Computed values

At the rev-vdW-DF2 level, atomic boron overlayer on the cobalt (0001) surface (0.85 nm² cell) (remark: may be far too high, as forms that rebuild the surface were set aside) shows a work function Φ at 9.4 nm⁻² of 4.97 eV and a q_Bader per adsorbate (average, 9.4 nm⁻²) of -0.11 e.

According to r2SCAN+rVV10, the etch step (*O)3Sn(OH) + HF(g) + H2O(g) → (*O)3SnF + H2O(g) + H2O(g) (HF replacing OH, with H2O as the proton's relay; Sn in place of the reacting Si atom) on α-cristobalite SiO2(101) with 4.9 single silanols per nm² (1.63 nm² cell) (remark: the saddle covers only a later part of the step) has a change in outward dipole moment per cell from the initial surface to the transition state of -0.06 e Å.

At the r2SCAN+rVV10 level, ZrO₂:Si (6.25 cat%) in the monoclinic P21/c phase (clamped to the polar phase's (111) plane at +2% biaxial strain, in its own lowest orientation, one quasi-random Zr30Si2O64 cell) (remark: not checked against measurements) shows a theoretical band gap Eg (counting any defect levels) of 4.2 eV.

At the B2GP-PLYP-D3(BJ)//ωB97X-D3(BJ) level, the reaction MoO₂I₂(g) → MoOI₂(g) + O(g) (remark: not checked against measurements) shows a BDE at 0 K of 6.42 eV.

According to r2SCAN on HSE06 geometries, C in an interstitial position (Cᵢ) in beta-Si₃N₄ (charge 0, spin 1, about Cs symmetry, nucleus: Si with 4 N at 1.73 to 1.74 Å, 5.25 Å from the atom with the most spin) (remark: the isotropic part lacks core polarization) has a ²⁹Si Fermi contact term of -4.71 MHz and a ²⁹Si anisotropic hyperfine parameter b (with A∥ = a + 2b) of -0.34 MHz.

According to rev-vdW-DF2, solid Ti(C7H7)(C5H5) (C7H7 has SMILES C1=CC=C[CH-]C=C1) (molecular crystal, space group Pnma, 4 formula units per primitive cell, hypothetical packing copied from the Zr analogue) (remark: this method missed its lab check on differences between like compounds; melting and decomposition are ignored; this method overstates metal-organics' vapor pressures, on average over tenfold; this functional's sublimation energies depend on the pseudopotentials) has a decimal logarithm of the saturated vapour pressure in Pa at 25 °C of -2.2, a decimal logarithm of the saturated vapour pressure in Pa at 75 °C of 0.2, a decimal logarithm of the saturated vapour pressure in Pa at 125 °C of 2.0, a decimal logarithm of the saturated vapour pressure in Pa at 175 °C of 3.4 and a sublimation point at 1 Torr of 402 K.

At the r2SCAN level, the Frank-Shockley partial with b = 1/6⟨20-23⟩ in gallium nitride (GaN) (space group P6₃mc, #186) (Burgers vector 1/6⟨2-203⟩, line along ⟨11-20⟩, fault plane (0001), core structure: 5/7 ring, with every atom fourfold, dipole array with cores 16 Å apart) (remark: not checked against measurements) shows a length of the shortest gallium-nitrogen bond at the Ga core of 1.85 angstrom, a largest Ga–N bond distance at the Ga core of 2.20 angstrom and a Ga–Ga bond distance in the Ga core of 2.28 angstrom.

According to rev-vdW-DF2, AlH2(N(CH3)2) adsorbed on Al-terminated γ-TiAl(110) (remark: this method missed its lab check) has an adsorption energy, with more negative values meaning stronger binding of -2.27 eV and an energy of formation from Al(s), CH₄(g), NH₃(g) and H₂(g) of 0.10 eV.